Calculated properties

Pca2_1 Hf0.5Zr0.5O2 (011) slab in vacuum (8 cation layers), P ∥ c, alternating Hf/Zr planes, 1×2 cell, 3 adsorbed F⁻ (+ face) and 3 O → F (− face) per 75 Å² by one-shot HSE06 on r2SCAN+rVV10 orbitals and geometries (remark: not checked against measurements; the bare film is only metastable; it may have no barrier to the lower form; only metastable) -> ionization energy shift with respect to the bare film (referenced to the bulk band edge, average of both faces) 0.90 eV
free-standing ZrO2 slab (parent phase: monoclinic P21/c, orientation: (111), cation layers: 3), 4 × (O → 2 F) per face per cell, cell area 49 Å² by r2SCAN+rVV10 (remark: not checked against measurements) -> ionization energy shift with respect to the bare film (referenced to the bulk band edge, average of both faces) 2.63 eV